1. surface reaction Mo(NH₂)I₃(ads) → Mo(NH₂)I₂(ads) + I(ads) on the Mo/N-terminated (001) plane of β-Mo₂N: RPBE//rev-vdW-DF2 (remark: the program warned about an electronic state; close to its periodic image, so may depend on the cell's size; further bonds break past the saddle; the top lies below the separated reactants or products) activation barrier from the adsorbed reactant -0.02 eV
2. underdense amorphous InGaZnO₄ of density 5.24 g/cm³, O atom (bonded to 2 Ga and 2 Zn; 3.80 Å from the defect) at an O vacancy (charge 0; the missing O was bonded to 2 In and 2 Zn; nearest metals In at 1.7 Å, Zn at 1.9 Å, In at 2.1 Å, Zn at 2.1 Å and Ga at 3.4 Å): LAK on r2SCAN geometries (remark: such values missed their lab check; a learned potential made the glass) quadrupole coupling C_Q of ¹⁷O -2.74 MHz
3. 5-layer stack of WSe2 in AbA BcB CaC AcA CbC stacking, stacking listed bottom to top, anions in uppercase: HSE06-D3(BJ) on r2SCAN+rVV10 geometries (remark: not checked against measurements) electrostatic potential step (vacuum above minus below) -136.3 mV, out-of-plane 2D polarization (positive upward) -1.207 pC/m
4. a-GaZnO (Ga:Zn = 1:1), Ga atom (neighbours O at 1.81, 1.83, 1.86 and 1.88 Å; nearest metal Ga at 3.00 Å; 4.43 Å from the defect) at an O vacancy (charge +1; the missing O was bonded to 3 Ga; nearest metals Ga at 1.9 Å, Ga at 2.3 Å, Zn at 2.8 Å, Ga at 3.0 Å and Zn at 3.4 Å): LAK on r2SCAN geometries (remark: not checked against measurements; a learned potential made the glass; the isotropic part lacks core polarization; this form is never the stable one in HSE06) isotropic ⁶⁹Ga hyperfine coupling 96.0 MHz, principal ⁶⁹Ga hyperfine value (smallest in size) 93.0 MHz, principal ⁶⁹Ga hyperfine value (middle in size) 93.0 MHz, principal ⁶⁹Ga hyperfine value (largest in size) 102 MHz